Calculated properties

1. B3P2As (space group Pmm2, #25): TASK electron band mass 0.29 m0